Computed values

complexation reaction [Au(H<sub>2</sub>O)<sub>4</sub>]³⁺ + C<sub>2</sub>H<sub>8</sub>N<sub>2</sub> = [Au(C<sub>2</sub>H<sub>8</sub>N<sub>2</sub>)(H<sub>2</sub>O)<sub>2</sub>]³⁺ + 2 H<sub>2</sub>O in water, ligand, in any protonation state: ethylenediamine / r2SCAN-D4/SMD//B3LYP-D4 with no outer waters (remark: the same calculation in ωB97M-V/SMD missed its lab check; the method's mean absolute error on like measurements is 8.8 log units) / log10 K<sub>assoc</sub> at T = 25 °C: 48.4
the aqueous equilibrium [Cu(H2O)6]²⁺ + C4H4O6²⁻ ⇌ [Cu(C4H4O6)(H2O)3] + 3 H2O, ligand, in any protonation state: L-tartrate / LC-ωPBE-D3(BJ)/SMD//B3LYP-D4 with no outer waters (remark: the same calculation in ωB97M-V/SMD missed its lab check; the method's mean absolute error on like measurements is 8.8 log units) / log10 K<sub>assoc</sub> at T = 25 °C: 14.9
the aqueous equilibrium [In(H2O)6]³⁺ + S2O3²⁻ ⇌ [In(S2O3)(H2O)5]⁺ + H2O, ligand, in any protonation state: thiosulfate / LC-ωPBE-D3(BJ)/SMD//B3LYP-D4 with no outer waters (remark: the same calculation in ωB97M-V/SMD missed its lab check; the method's mean absolute error on like measurements is 8.8 log units) / log10 K<sub>assoc</sub> at T = 25 °C: 18.8
C<sub>6</sub>H<sub>5</sub>N<sub>3</sub> binding to [Ru(H<sub>2</sub>O)<sub>6</sub>]²⁺ in water (giving [Ru(C<sub>6</sub>H<sub>5</sub>N<sub>3</sub>)(H<sub>2</sub>O)<sub>5</sub>]²⁺ + H<sub>2</sub>O), ligand, in any protonation state: benzotriazole / ωB97M-V/SMD//B3LYP-D4 with 12 explicit outer waters (remark: this method missed its lab check; the method's mean absolute error on like measurements is 1.8 log units; a structure keeps a stray imaginary mode) / log10 K<sub>assoc</sub> at T = 25 °C: 7.7 / standard reaction Gibbs energy at 25 °C: -43.8 kJ mol⁻¹
the aqueous equilibrium [Fe(H2O)6]³⁺ + C4H4O6²⁻ ⇌ [Fe(C4H4O6)(H2O)4]⁺ + 2 H2O, ligand, in any protonation state: L-tartrate / PBE0-D3(BJ)/SMD//B3LYP-D4 with 12 explicit outer waters (remark: the same calculation in ωB97M-V/SMD missed its lab check; the method's mean absolute error on like measurements is 2.2 log units) / log10 K<sub>assoc</sub> at T = 25 °C: 9.9
[Ga(H<sub>2</sub>O)<sub>6</sub>]^3+ + HPO<sub>4</sub>^2- = [Ga(H<sub>2</sub>PO<sub>4</sub>)(OH)(H<sub>2</sub>O)<sub>4</sub>]^+ + H<sub>2</sub>O (aqueous), ligand, in any protonation state: phosphate / LC-ωPBE-D3(BJ)/SMD//B3LYP-D4 with no outer waters (remark: the same calculation in ωB97M-V/SMD missed its lab check; the method's mean absolute error on like measurements is 8.8 log units) / log10 K<sub>assoc</sub> at T = 25 °C: 24.4
NH<sub>3</sub> binding to [Ni(NH<sub>3</sub>)<sub>5</sub>(H<sub>2</sub>O)]²⁺ in water (giving [Ni(NH<sub>3</sub>)<sub>6</sub>]²⁺ + H<sub>2</sub>O) / LC-ωPBE-D3(BJ)/SMD//B3LYP-D4 with no outer waters (remark: the same calculation in ωB97M-V/SMD missed its lab check; the method's mean absolute error on like measurements is 8.8 log units) / log10 K<sub>assoc</sub> at T = 25 °C: 2.5
aqueous-phase ligand exchange [Ag(H<sub>2</sub>O)<sub>4</sub>]⁺ + C<sub>3</sub>H<sub>3</sub>N<sub>2</sub>⁻ → [Ag(C<sub>3</sub>H<sub>4</sub>N<sub>2</sub>)(OH)] + 3 H<sub>2</sub>O, ligand, in any protonation state: imidazole / ωB97M-V/SMD//B3LYP-D4 with 12 explicit outer waters (remark: this method missed its lab check; the method's mean absolute error on like measurements is 1.8 log units) / log10 K<sub>assoc</sub> at T = 25 °C: 5.9 / standard reaction Gibbs energy at 25 °C: -33.9 kJ mol⁻¹
formation of [Cr(C<sub>3</sub>H<sub>4</sub>N<sub>2</sub>)(H<sub>2</sub>O)<sub>5</sub>]³⁺ from [Cr(H<sub>2</sub>O)<sub>6</sub>]³⁺ and C<sub>3</sub>H<sub>4</sub>N<sub>2</sub> in water with loss of H<sub>2</sub>O, ligand, in any protonation state: pyrazole / PBE0-D3(BJ)/SMD//B3LYP-D4 with 12 explicit outer waters (remark: the same calculation in ωB97M-V/SMD missed its lab check; the method's mean absolute error on like measurements is 2.2 log units) / log10 K<sub>assoc</sub> at T = 25 °C: 3.8
displacement of 3 H<sub>2</sub>O from [Pb(H<sub>2</sub>O)<sub>6</sub>]²⁺(aq) by C<sub>5</sub>H<sub>7</sub>O<sub>2</sub>⁻(aq) to form [Pb(C<sub>5</sub>H<sub>7</sub>O<sub>2</sub>)(H<sub>2</sub>O)<sub>3</sub>]⁺(aq), ligand, in any protonation state: acetylacetonate / r2SCAN-D4/SMD//B3LYP-D4 with 12 explicit outer waters (remark: the same calculation in ωB97M-V/SMD missed its lab check; the method's mean absolute error on like measurements is 1.9 log units) / log10 K<sub>assoc</sub> at T = 25 °C: 7.6
aqueous F⁻ association ([Cd(H<sub>2</sub>O)<sub>7</sub>]²⁺ + F⁻ = [CdF(H<sub>2</sub>O)<sub>5</sub>]⁺ + 2 H<sub>2</sub>O) / ωB97M-V/SMD//B3LYP-D4 with 12 explicit outer waters (remark: this method missed its lab check; the method's mean absolute error on like measurements is 1.8 log units) / log10 K<sub>assoc</sub> at T = 25 °C: 1.4 / standard reaction Gibbs energy at 25 °C: -8.3 kJ mol⁻¹
the aqueous equilibrium [ScF(H2O)5]²⁺ + F⁻ ⇌ [ScF2(H2O)4]⁺ + H2O / ωB97M-V/SMD//B3LYP-D4 with 12 explicit outer waters plus a DLPNO-CCSD(T) correction found without them (remark: the same calculation in ωB97M-V/SMD missed its lab check; the method's mean absolute error on like measurements is 2.3 log units) / log10 K<sub>assoc</sub> at T = 25 °C: 10.4